DFT results

compound	symmetry	method	result
HfZrRhCu	F-43m	DFT (r2SCAN)	interband ε2 (0.5 eV) 95; interband ε2 (0.75 eV) 90; interband ε2 (1 eV) 38; interband ε2 (1.25 eV) 19; interband ε2 (1.5 eV) 13; interband ε2 (2 eV) 11
K2BaHgAs2	No. 26	r²SCAN+rVV10	interband ε2 (3 eV) 9.4; interband ε2 (5 eV) 4.6
SrIrPtAl2	P4/nmm	DFT (r2SCAN)	interband ε2 (3 eV) 8.1; interband ε2 (5 eV) 5.3
Hf2VZn	No. 123	DFT (r2SCAN)	interband ε2 (3 eV) 16; interband ε2 (5 eV) 8.5
Zr5Al	No. 8	DFT (r2SCAN)	interband ε2 (0.5 eV) 101; interband ε2 (0.75 eV) 71; interband ε2 (1 eV) 52; interband ε2 (1.25 eV) 38; interband ε2 (1.5 eV) 31; interband ε2 (2 eV) 23
La2Pd2Si	No. 71	DFT (r2SCAN)	interband ε2 (3 eV) 11; interband ε2 (5 eV) 10
La2Cu4AuGe3	P-4m2	DFT (r2SCAN)	interband ε2 (3 eV) 11; interband ε2 (5 eV) 8.2
ZrTiRh	No. 74	DFT (r2SCAN)	interband ε2 (3 eV) 18; interband ε2 (5 eV) 11
Nb2MoB2	No. 127	DFT (r2SCAN)	interband ε2 (3 eV) 22; interband ε2 (5 eV) 14
Sr4LaTe5	No. 139	r²SCAN+rVV10	interband ε2 (3 eV) 2.5; interband ε2 (5 eV) 7.1
LaYC	No. 59	r²SCAN+rVV10	interband ε2 (0.5 eV) 17; interband ε2 (0.75 eV) 13; interband ε2 (1 eV) 15; interband ε2 (1.25 eV) 12; interband ε2 (1.5 eV) 11; interband ε2 (2 eV) 12
MoCrB	Pnma	DFT (r2SCAN)	interband ε2 (3 eV) 21; interband ε2 (5 eV) 15
Ti2GeSi3	No. 59	DFT (r2SCAN)	interband ε2 (0.5 eV) 38; interband ε2 (0.75 eV) 25; interband ε2 (1 eV) 24; interband ε2 (1.25 eV) 25; interband ε2 (1.5 eV) 25; interband ε2 (2 eV) 24
ThCu4Au	F-43m	DFT (r2SCAN)	interband ε2 (3 eV) 12; interband ε2 (5 eV) 11
Ru4Ir5	I4/mmm	DFT (r2SCAN)	interband ε2 (3 eV) 21; interband ε2 (5 eV) 5.4
ScTe	No. 129	r²SCAN+rVV10	interband ε2 (3 eV) 6.2; interband ε2 (5 eV) 11